Crystal	Space group	System	Method	Remark	Result	experiment
ZrGeO4	#88	(001) surface plane, 7.9 Å film	GGA-PBE	-	electron affinity 3.60 eV	-
CuCrTe2	P-4m2	sheet, 1 layer	rev-vdW-DF2	-	formation energy 0.12 eV per atom	-
Cd3Sc	#194	(0001) surface plane, 4.8 Å film	SevenNet-l3i5 (machine-learned potential)	-	surface energy 0.60 J/m²	-
AlAs	-	(11-20) slab, about 9 Å thick, with N for the outermost As	GGA-PBE	-	calculated band gap 0.00 eV	-
SrCl2	#58	(100) surface plane, 9.9 Å film	GGA-PBEsol	-	ionization energy 7.48 eV	-
AlGaN2	#8	(010) surface plane, 7.9 Å film	GGA-PBEsol	-	calculated band gap 2.12 eV	-
SnHfO4	#65	(010) surface plane, 10.4 Å film	HSE	-	ionization energy 8.14 eV	-
α-quartz BeF2	-	(0001) surface plane, 8.7 Å film	GGA-PBEsol	-	surface energy 0.88 J/m²	-
Pt	Fm-3m	-	LAK	doubtful	density of states within about 0.4 eV of the Fermi level 1.540 states/eV per atom	-
ZrSi2-type HfSi2	-	silicon-site germanium (next to 4 Hf and 4 Si), 25% Ge	GGA-PBE	-	density of states within about 0.4 eV of the Fermi level 0.259 states/eV per atom	-
Hf2TiSe6	R-3	sheet, 2 layers	PW91	doubtful	density of states within about 0.2 eV of the Fermi level 0.106 states/eV per atom	-
GaAlLu2O6	#8	-	MACE-MPA-0 (machine-learned potential)	-	volume 11.8 Å³ per atom	-
Li2CdCl4	Fd-3m	-	SevenNet-l3i5 (machine-learned potential)	-	volume 22.5 Å³ per atom	-
AlN	-	two-dimensional structure	HSE	-	ionization energy 6.05 eV	-
LaYB4C4	P4/m	neutral La-on-Y antisite, 40-atom cell	GGA-PBE	-	density of states within about 0.4 eV of the Fermi level 0.185 states/eV per atom	-
rhombohedral BiAlO3	R3c	-	r²SCAN	doubtful: it includes the strain energy of another functional's geometry	formation energy -2.34 eV per atom	-
PtMnSb	#216	neutral antimony antisite on the manganese site, 24-atom cell	GGA-PBE	-	mean outward shift of the defect site's first shell of neighbours 0.040 Å; largest shift of a host atom 0.097 Å	-
Co3FeAl2	#164	-	GGA-PBEsol	-	magnetic moment 0.83 μB per atom	-
BiSbTe3	#166	two-dimensional structure, 1 layer	PBE+D3(BJ)	-	formation energy -0.08 eV per atom	-
InAlPAs	Pmm2	neutral Al vacancy, 32-atom cell	GGA-PBE	-	mean outward shift of the defect site's first shell of neighbours -0.135 Å; largest shift of a host atom 0.250 Å	-
VHfN2	#187	-	GGA-PBEsol	-	lattice constant a 2.935 Å; lattice constant c 5.305 Å; density 10.80 g/cm³; mean distance to the nearest neighbour 2.122 Å; shortest distance between two atoms 2.090 Å	-
LaSi2TaO8	#119	(100) surface plane, 10.3 Å film	HSE06@PBE	-	calculated band gap 4.94 eV	-
Sc	-	(111) slab, about 8 Å thick	GGA-PBE	-	density of states within about 0.2 eV of the Fermi level 2.412 states/eV per atom	-
MnHfGe	#189	(10-10) surface plane, 22.6 Å film	GGA-PBEsol	doubtful	spin polarisation near the Fermi level -27.18 %	-
alpha-Ga2O3	R-3c	-	HSE06@PBE	-	calculated smallest direct gap 4.173 eV	smallest direct gap = 5.32 eV (corundum)
VSiC2	P3m1	In substituting for Si (site 2 of 2), 1 in 8	PET-MAD-S 1.6 (machine-learned potential)	-	substitution energy 3.42 eV	-
Ge3SnSi2N8	#6	-	GGA-PBE	-	mean distance from Si to its 4 nearest neighbours 1.765 Å; mean distance from Sn to its 4 nearest neighbours 1.999 Å	-
PtTiSe4	#164	-	optB88-vdW	-	formation energy -0.77 eV per atom	-
monoclinic Ga2S3	-	(010) surface plane, 9.5 Å film	DFT-LDA	-	calculated smallest direct gap 1.859 eV	bulk Ga2S3 (Cc): band gap = 3.4 eV
NiPtGeSi	#26	(010) surface plane, 17.7 Å film	DFT-LDA	doubtful: it includes the strain energy of another functional's geometry	surface energy 2.24 J/m²	-
Mg2GeSiN4	#7	-	GGA-PBEsol	-	mean distance from Ge to its 4 nearest neighbours 1.865 Å	-
WC-type NbN	-	(11-20) surface plane, 7.4 Å film	GGA-PBEsol	doubtful: it includes the strain energy of another functional's geometry	surface energy 3.17 J/m²	-